## (110) Cu2InGaSe4 surface [I-4, #82], terminated by Se over CuGa, from the bulk band edges
r2SCAN results
VBM depth below vacuum: 5.09 eV

## AgNiF3 [Cmcm], (001) surface, ending in AgF over F, from the bulk band edges
r²SCAN+U results
VBM depth below vacuum: 6.42 eV